DFT results

When the (001) surface of cubic sodium tetrathiophosphate (d_slab = 10.4 Å) is calculated with PBE+D3 (remark: doubtful: it includes the strain energy of another functional's geometry), the surface energy per unit area is 0.51 J/m^2.
When the (11-20) surface of Ga4AlSb5 (R3m) (8.7 Å film) is calculated with DFT-PBEsol, the surface energy per unit area is 0.55 J/m^2.